Within LDA, Au3As [Pm-3m, No. 221] is found to have a density of states within about 0.2 eV of the Fermi level of 0.358 states/eV per atom.
MnCrSe2 [P-3m1, No. 164] (under 2.5 GPa pressure) was studied in LDA (remark: not the ground state; doubtful: it relaxed to a cell whose proportions differ from the given one's by over 8%), where its density of states within about 0.2 eV of the Fermi level equals 1.228 states/eV per atom, its mean Fermi velocity equals 2.054 10⁵ m/s, its spin polarisation near the Fermi level equals 16.38 % and its largest spin moment on one atom equals 1.907 μB.
Within r2SCAN, Zn2Mg6CN [P4/mmm, No. 123] is found to have a density of states within about 0.2 eV of the Fermi level of 0.320 states/eV per atom.
Within PBE, GaW3N [Pm-3m, No. 221] is found to have a density of states within about 0.2 eV of the Fermi level of 0.487 states/eV per atom.
bct Sn [I4/mmm, No. 139] was studied in PBEsol, where its density of states within about 0.2 eV of the Fermi level equals 0.517 states/eV per atom, its mean Fermi velocity equals 15.54 10⁵ m/s, its elastic constant C11 equals 66.59 GPa, its elastic constant C12 equals 50.10 GPa, its elastic constant C13 equals 54.29 GPa and its elastic constant C33 equals 50.20 GPa.
HfTaAlC [P-3m1] (+2.4% uniaxial strain along [0001], other dimensions held) was studied in PBE, where its density of states within about 0.2 eV of the Fermi level equals 0.331 states/eV per atom, its energy relative to the unstrained cell equals 7.511 meV/atom and its uniaxial stress, positive in tension equals 6.300 GPa.
VW3 [Cmmm] (-0.5% biaxial strain in the (001) plane) was studied in PBEsol, where its density of states within about 0.2 eV of the Fermi level equals 0.468 states/eV per atom, its energy relative to the unstrained cell equals 1.068 meV/atom and its mean in-plane stress, positive in tension equals -2.485 GPa.
Within PBE, Ni3Sn2Sb2 [Cm] (-2.4% biaxial strain in the (001) plane, other dimensions held) is found to have a density of states within about 0.2 eV of the Fermi level of 0.386 states/eV per atom.
Within TPSS, Cd [I4/mmm, No. 139] is found to have a density of states within about 0.2 eV of the Fermi level of 0.296 states/eV per atom and a mean Fermi velocity of 14.65 10⁵ m/s.
Within AM05, CsCl-type ZnLa is found to have a density of states within about 0.2 eV of the Fermi level of 0.966 states/eV per atom and a mean Fermi velocity of 4.452 10⁵ m/s.
MoReS2Se2 [P-6m2] (-1.5% uniaxial strain along [11-20]) was studied in optB88-vdW, where its density of states within about 0.2 eV of the Fermi level equals 0.435 states/eV per atom, its energy relative to the unstrained cell equals 1.755 meV/atom and its uniaxial stress, positive in tension equals -2.353 GPa.
InSc2BiN4 [P4/mmm, No. 123] (+2% (001) biaxial strain, out-of-plane dimension fixed) was studied in LDA, where its density of states within about 0.2 eV of the Fermi level equals 0.117 states/eV per atom.